Simulation summary

According to TM, Zr$_{4}$Al$_{5}$B$_{3}$ (#187) (remark: doubtful: the cell and its end members may not have kept one structure) has an energy of mixing from ZrB2 and ZrAl2 in the P6/mmm structure of 289.4 meV/atom.
At the DFT (PBEsol) level, Zr$_{4}$AlB$_{7}$ (#187) (remark: doubtful: the cell and its end members may not have kept one structure) shows an energy of mixing from ZrB2 and ZrAl2 in the P6/mmm structure of 162.5 meV/atom.